Simulation summary

ZrIn2 (#141), relaxed using the r2SCAN functional
functional: hybrid DFT (HSE06)
G/A (ballistic) across (001): 0.254 ×10¹⁵ S/m²
G/A (ballistic) across (100): 0.326 ×10¹⁵ S/m²
G/A (ballistic) across (110): 0.328 ×10¹⁵ S/m²
G/A (ballistic) across (101): 0.323 ×10¹⁵ S/m²
G/A (ballistic) across (111): 0.327 ×10¹⁵ S/m²

CuS2 (Pnnm)
functional: hybrid DFT (HSE06)
remark: not checked against measurements
G/A (ballistic) across (001): 0.585 ×10¹⁵ S/m²
G/A (ballistic) across (100): 0.711 ×10¹⁵ S/m²
G/A (ballistic) across (010): 0.490 ×10¹⁵ S/m²
G/A (ballistic) across (110): 0.663 ×10¹⁵ S/m²
G/A (ballistic) across (101): 0.616 ×10¹⁵ S/m²
G/A (ballistic) across (011): 0.587 ×10¹⁵ S/m²

LaRh2Ge2 (#139), relaxed using the r2SCAN functional
functional: DFT (r2SCAN)
G/A (ballistic) across (001): 0.574 ×10¹⁵ S/m²
G/A (ballistic) across (100): 0.360 ×10¹⁵ S/m²
G/A (ballistic) across (110): 0.355 ×10¹⁵ S/m²
G/A (ballistic) across (101): 0.413 ×10¹⁵ S/m²
G/A (ballistic) across (111): 0.389 ×10¹⁵ S/m²

Zr2PdSb3 (#115), relaxed using the r2SCAN functional
functional: DFT (PBEsol)
G/A (ballistic) across (001): 0.184 ×10¹⁵ S/m²
G/A (ballistic) across (100): 0.483 ×10¹⁵ S/m²
G/A (ballistic) across (110): 0.418 ×10¹⁵ S/m²
G/A (ballistic) across (101): 0.449 ×10¹⁵ S/m²
G/A (ballistic) across (111): 0.406 ×10¹⁵ S/m²

Heusler LiIrGa2, relaxed using the r2SCAN functional
functional: r2SCAN+SOC
G/A (ballistic) across (001): 0.860 ×10¹⁵ S/m²
G/A (ballistic) across (110): 0.859 ×10¹⁵ S/m²
G/A (ballistic) across (111): 0.871 ×10¹⁵ S/m²

Mg2Au (#62), at the r2SCAN equilibrium geometry, lattice constants ordered b < a < c
functional: DFT (PBEsol)
G/A (ballistic) across (111): 0.718 ×10¹⁵ S/m²

ZrNiAl (#189), relaxed using the r2SCAN functional
functional: LAK
G/A (ballistic) across (0001): 0.580 ×10¹⁵ S/m²
G/A (ballistic) across (10-10): 0.108 ×10¹⁵ S/m²
G/A (ballistic) across (11-20): 0.108 ×10¹⁵ S/m²
G/A (ballistic) across (10-11): 0.503 ×10¹⁵ S/m²

CaPdCd2 (#62), r2SCAN cell and atomic positions, with b > a > c
functional: DFT (r2SCAN)
G/A (ballistic) across (001): 0.419 ×10¹⁵ S/m²
G/A (ballistic) across (100): 0.445 ×10¹⁵ S/m²
G/A (ballistic) across (010): 0.512 ×10¹⁵ S/m²
G/A (ballistic) across (110): 0.489 ×10¹⁵ S/m²
G/A (ballistic) across (101): 0.431 ×10¹⁵ S/m²
G/A (ballistic) across (011): 0.442 ×10¹⁵ S/m²